DFT results

Task: estimate the r²SCAN+rVV10 result for PtSe6Br2 in P-1.
Answer: average volume per atom 27.0 Å^3/atom

Task: estimate the GGA-PBEsol result for Cs5F4Cl in C2/m (sheared by +2.25% between the [100] and [010] axes).
Answer: calculated band gap 5.15 eV